{"formula": "zinc monoxide (ZnO)", "sg": "No. 186", "case": "glide on (0001) with slip vector 1/3[1-100], glide set, ε_xx = ε_yy = −2% with z along the slip-plane normal", "xc": "LDA on r2SCAN geometries", "remark": "not checked against measurements", "unstable stacking-fault energy, relaxed only along the normal [mJ/m²]": 1121, "generalized stacking fault energy (GSFE) at the end of the slip path, relaxed only normal to the fault plane [mJ/m²]": 36.5}
{"formula": "zinc monoselenide (ZnSe)", "sg": "No. 216", "case": "glide on (111) with slip vector 1/2[1-10], cut between bilayers, i.e. shuffle set", "xc": "r2SCAN meta-GGA", "remark": "not checked against measurements", "unstable stacking-fault energy, relaxed only along the normal [mJ/m²]": 866, "u_max/u_slip on the γ-line, with relaxation only perpendicular to the slip plane": 0.5, "ideal shear strength (atoms relaxed only normal to the slip plane) [GPa]": 7.25}
{"formula": "intermetallic IrAl", "sg": "No. 221", "case": "glide on (110) with slip vector 1/2[1-11], 2% in-plane biaxial tension (strain)", "xc": "LDA on r2SCAN geometries", "remark": "not checked against measurements; the energy rises all the way to the end", "unstable stacking-fault energy, relaxed only along the normal [mJ/m²]": 1588}
{"formula": "germanium(IV) oxide (GeO2)", "sg": "No. 136", "case": "shear displacement by [001] across the (010) plane, cut between adjacent atomic planes with a spacing of 0.49 Å", "xc": "LDA on r2SCAN geometries", "remark": "not checked against measurements", "unstable stacking-fault energy, relaxed only along the normal [mJ/m²]": 3428}
{"formula": "boron nitride (BN)", "sg": "No. 216", "case": "glide on (111) with slip vector 1/2[1-10], slip between the closely spaced atomic planes (glide set)", "xc": "PBEsol on r2SCAN geometries", "remark": "not checked against measurements", "unstable stacking-fault energy, relaxed only along the normal [mJ/m²]": 11770}
{"formula": "platinum (Pt)", "sg": "No. 225", "case": "glide on (111) with slip vector 1/2[1-10]", "xc": "LDA on r2SCAN geometries", "remark": "not checked against measurements", "unstable stacking energy, atoms relaxed laterally as well as along the fault normal [mJ/m²]": 340}
{"formula": "BeO", "sg": "P63mc", "case": "slip by 1/3[-12-10] on (10-10), between atomic planes 1.54 Å apart, under 2% tensile biaxial strain in the plane", "xc": "LDA on r2SCAN geometries", "remark": "not checked against measurements", "unstable stacking energy, atoms relaxed laterally as well as along the fault normal [mJ/m²]": 2620}
{"formula": "rhenium (Re)", "sg": "No. 194", "case": "glide on (10-10) with slip vector 1/3[-12-10], ε_zz = −3% (z ∥ plane normal), enthalpy at the corresponding fixed σ_zz", "xc": "LDA on r2SCAN geometries", "remark": "not checked against measurements", "unstable stacking-fault energy, relaxed only along the normal [mJ/m²]": 1469}
{"formula": "scandium (Sc)", "sg": "No. 194", "case": "glide on (10-11) with slip vector 1/3[-12-10]", "xc": "PBEsol on r2SCAN geometries", "remark": "not checked against measurements", "unstable stacking energy, atoms relaxed laterally as well as along the fault normal [mJ/m²]": 530}
{"formula": "nickel disilicide (NiSi2)", "sg": "No. 225", "case": "shear displacement by [100] across the (001) plane, 1.31 Å between the planes across the cut, both in-plane directions elongated by 2%", "xc": "RPBE on r2SCAN geometries", "remark": "not checked against measurements", "unstable stacking energy, atoms relaxed laterally as well as along the fault normal [mJ/m²]": 1231}
{"formula": "ZnTe", "sg": "F-43m", "case": "slip by 1/2[1-10] on (111), in the shuffle set, with 10×10²⁰ free electrons per cm³", "xc": "PBEsol on r2SCAN geometries", "remark": "not checked against measurements", "unstable stacking-fault energy, relaxed only along the normal [mJ/m²]": 495}
{"formula": "nickel monosilicide (NiSi)", "sg": "No. 62", "case": "shear displacement by [010] across the (001) plane, 0.93 Å gap between the atomic planes sheared past each other, unit cell with b < a < c", "xc": "RPBE on r2SCAN geometries", "remark": "not checked against measurements", "unstable stacking energy, atoms relaxed laterally as well as along the fault normal [mJ/m²]": 1274}
{"formula": "aluminium arsenide (AlAs)", "sg": "No. 216", "case": "glide on (111) with slip vector 1/2[1-10], cut between bilayers, i.e. shuffle set", "xc": "PBEsol on r2SCAN geometries", "remark": "not checked against measurements", "unstable stacking-fault energy, relaxed only along the normal [mJ/m²]": 1026}
{"formula": "Zr", "sg": "P63/mmc", "case": "slip by 1/3[1-100] on (0001), under 3% compressive strain along the plane's normal, counting the work against that constant stress", "xc": "r2SCAN meta-GGA", "remark": "not checked against measurements", "unstable stacking-fault energy, relaxed only along the normal [mJ/m²]": 366, "u_max/u_slip on the γ-line, with relaxation only perpendicular to the slip plane": 0.68, "ideal shear strength (atoms relaxed only normal to the slip plane) [GPa]": 4.30, "generalized stacking fault energy (GSFE) at the end of the slip path, relaxed only normal to the fault plane [mJ/m²]": 303}
{"formula": "cobalt disilicide (CoSi2)", "sg": "No. 225", "case": "glide on (111) with slip vector 1/2[1-10], interplanar spacing at the slip plane 1.54 Å, 3% compressive strain normal to the slip plane, work against the constant normal stress included", "xc": "LDA on r2SCAN geometries", "remark": "not checked against measurements", "unstable stacking-fault energy, relaxed only along the normal [mJ/m²]": 1918}
{"formula": "gallium sesquioxide (Ga2O3)", "sg": "No. 12", "case": "shear displacement by [010] across the (100) plane, sheared between atomic layers spaced 1.82 Å, unit-cell edges in the order b < c < a", "xc": "PBEsol on r2SCAN geometries", "remark": "not checked against measurements", "unstable stacking energy, atoms relaxed laterally as well as along the fault normal [mJ/m²]": 1166}